Simulation summary

Crystal & Space group & Case & Theory & Remark & Average electron effective mass [m0] & observed \\
\hline
SnPtS$_2$Se$_2$ & #6 & freestanding sheet, number of layers: 3 & PBE+D3(BJ) & - & 0.91 & - \\
GeSb$_2$Se$_4$ & #160 & - & rev-vdW-DF2 & doubtful: the gap is so narrow that the bands may be inverted & 0.15 & - \\
Si$_2$SeS$_3$ & #8 & - & RPBE+D3 & - & 0.86 & - \\
WMoS$_2$Se$_2$ & #6 & - & LDA & doubtful & 0.56 & - \\
monoclinic NbSeSBr2 & Cm, #8 & - & rev-vdW-DF2 & doubtful & 1.44 & - \\
Sb2SSeTe & R3m & sheet, 3 layers & PBE+D3(BJ) & doubtful: the gap is so narrow that the bands may be inverted & 0.13 & - \\
Ca$_6$N$_2$AsP & #31 & - & PBEsol & - & 0.40 & - \\
HfZrSiGeO$_8$ & #82 & - & LDA & - & 1.54 & - \\
Zn4ZrSnSiGeN8 & P1 & - & GLLB-SC & - & 0.28 & - \\
WMoS$_2$Te$_2$ & #8 & freestanding sheet, number of layers: 2 & r²SCAN+D3(BJ) & - & 0.47 & - \\
Mg$_2$CdZnS$_4$ & #6 & - & r2SCAN & - & 0.24 & - \\
Al$_6$SbP$_2$As$_3$ & #157 & - & SCAN & - & 0.31 & - \\
CsLiAu2S2 & C2/m & - & rev-vdW-DF2 & - & 0.39 & - \\
LaYNb$_2$O$_8$ & #5 & - & LDA & - & 1.23 & - \\
ScAlIn$_2$O$_6$ & #146 & - & r2SCAN & - & 0.33 & - \\
HfSSe & P3m1 & sheet, 2 layers & LDA & - & 0.36 & - \\
alpha-V$_2$O$_5$ & #59 & freestanding sheet, number of layers: 2 & PBE+D3(BJ) & - & 2.25 & - \\
Ga$_4$Se$_3$S & #8 & freestanding sheet, number of layers: 1 & rVV10 & - & 0.17 & - \\
Sn3Si5 & P-43m & - & PBEsol & - & 0.17 & - \\
LaSbO$_4$ & #60 & - & PBEsol & - & 0.55 & - \\
LiO$_4$I & #88 & - & PBEsol+D3 & doubtful: it relaxed to a cell whose proportions differ from the given one's by over 8% & 0.42 & - \\
Pb$_4$MoWO$_{10}$ & #8 & - & r2SCAN & - & 1.04 & - \\
Cu2SO4 & Fddd & sheet, 3 layers & r²SCAN+D3(BJ) & - & 0.77 & - \\
zinc-blende InP & #216 & - & GLLB-SC & - & 0.08 & electron mass 0.079 m_e (band edge) \\